PoCl (C2/m) was studied in r²SCAN shifted to the HSE06 gap + SOC, where its static refractive index n(0) equals 3.46, its electronic dielectric constant equals 12.0, its n(589 nm) equals 3.73, its Δn (long-wavelength limit) equals 1.211, its optical birefringence at 589 nm equals 1.201 and its direct optical absorption onset E<sub>onset</sub> at 1 μm⁻¹ equals 1.06 eV.